First-principles data

InGaZnO4 (amorphous, quench rate = 270 K/ps), Zn atom (bonded to 4 O; 3.78 Å from the defect) at an O vacancy holding one H (charge -1; as H on metal; the missing O was bonded to 2 In and 1 Ga; nearest metals Ga at 1.6 Å, In at 2.1 Å, In at 2.7 Å, Ga at 3.5 Å and Ga at 3.6 Å); LAK on r2SCAN geometries (remark: such values missed their lab check; a learned potential made the glass; it may ionize in a larger cell; metals trap two of the electrons, and in HSE06 such forms are almost never as stable as charge +1); QCC C_Q for Zn-67 -21.4 MHz